Computed values

the elementary step Ti(N(CH3)2)4(ads) → Ti(N(CH3)2)3(ads) + N(CH3)2(ads) on the Si/Ti termination of Ti5Si3(0001) was studied in rev-vdW-DF2 (remark: the program warned about an electronic state), where its length of the breaking Ti-N bond in the transition state equals 2.80 Å, its magnitude of the imaginary frequency at the transition state in the rigid-slab approximation equals 89 1/cm, its q_Bader(ads) at the TS equals -0.62 e and its ZPVE correction to the forward barrier height equals -0.12 eV.